DFT results

Formula & Space group & System & Theory & Remark & Electron effective mass [m_e] \\
\hline
MoCrO$_5$S & #6 & - & r2SCAN+rVV10 & doubtful & 4.52 \\
3R-WS2 & R3m & sheet, 2 layers & PBEsol & doubtful & 0.66 \\
Sc2AlGaSiO8 & Cm & - & PBEsol & - & 0.91 \\
BN & #42 & sheet, layer count 5 & LDA & doubtful & 0.53 \\
BiSbSTe$_2$ & #8 & - & r2SCAN+rVV10 & - & 0.17 \\
ordered Hf$_{0.4}$Zr$_{0.6}$S$_2$ & #12 & sheet, 1 monolayer & r2SCAN & doubtful: differences from other cells or methods may come from unequal k-meshes, smearings or other settings & 0.54 \\
Pb$_3$O$_4$ & #135 & - & PBE & - & 0.34 \\
ordered Sn$_{0.5}$Si$_{0.5}$O$_2$ & #109 & - & PBE & - & 0.26 \\